When the band of the O-H stretch of weakly hydrogen-bonded OH bonded to Si (the higher in wavenumber of 2 such; 2 modes per cell) at the reacting site before the step O-H* + SiH2I2 → O-SiH2I* + HI on α-cristobalite SiO2(101) surface with 4.9 single silanol groups per nm² (A_cell = 1.6 nm²) is calculated with PBEsol (remark: such values missed their lab check in r2SCAN+rVV10), the ω_harm (intensity-weighted mean) is 3588 cm^-1.